Simulation summary

## Sr₇In₃O₂ in No. 10, Fe_In center (next to 2 In and 10 Sr), 1/6 substitution
LDA results
remark: doubtful: it includes the strain energy of another functional's geometry
substitution energy: 3.56 eV

## PbSnS₂ in No. 166, neutral Pb_S center (next to 6 Pb), 32-atom supercell
HSE06 results
calculated E_LUMO − E_HOMO: 0.000 eV

## MgGeN₂ (110) in No. 122, film thickness 5.0 Å
HSE06 results
ionization energy: 5.82 eV

## W2TiVO8 in Imm2, neutral W vacancy (site 1 of 2), 36-atom cell, from the pure elements
PBEsol results
remark: doubtful: the cells may be in different spin or electronic states, so their differences needn't come from the stated change
E_f: 1.38 eV

## AuSbTe₂ in No. 65, I_Te center, 1/16 substitution
SG4 results
remark: doubtful: it includes the strain energy of another functional's geometry
substitution energy: 0.44 eV

## In₆GaN₇ in No. 119
GFN1-xTB (tight binding) results
isotropic shear modulus μ (Hill approximation): 32.60 GPa
isotropic Young's modulus in the Voigt–Reuss–Hill (VRH) scheme: 86.07 GPa
elastic tensor component C11: 127.1 GPa
elastic tensor component C12: 49.40 GPa
elastic tensor component C13: 63.42 GPa
elastic tensor component C33: 111.1 GPa

## Zn₈BS₉ in No. 8, middle pair
HSE06 results
calculated maximum bandgap in the neighbourhood of the Fermi energy: 3.254 eV
calculated E_LUMO − E_HOMO: 0.000 eV

## La₈Pd₂Se₂SO₃ in No. 12
MACE-MPA-0 (machine-learned potential) results
shear sound speed (polycrystalline): 1.960 km/s
elastic-constant Debye temperature T_D: 229.1 K

## CsRbAg₆Te₄ in No. 12
LDA results
remark: doubtful: it includes the strain energy of another functional's geometry
heat of formation: -0.20 eV atom⁻¹

## W₅Mo₄ in No. 139
MACE-MPA-0 (machine-learned potential) results
average volume per atom: 15.9 Å³/atom

## ZrTiSnS6, Br substituting for S (site 1 of 2) in a sheet, 1 in 24
r²SCAN results
remark: doubtful
net μ_spin per cell: 1 Bohr magnetons

## InAl2As3 in Cmc21, (110) surface, 12.3 Å film
HSE06 results
average nearest-neighbor distance: 2.468 Å
slab thickness between the outermost nuclei: 10.62 Å
shortest nearest-neighbor distance: 2.405 Å